Calculated properties

## orthorhombic copper germanium selenide (Imm2), Cl at the Se position (next to 3 Cu and 1 Ge), substitution level 1/15
SG4 results
density of states within about 0.4 eV of the Fermi level: 0.291 states/eV per atom

## InGa5Al2N4P4 (P1)
DFT (r2SCAN) results
volume: 15.8 Å³/atom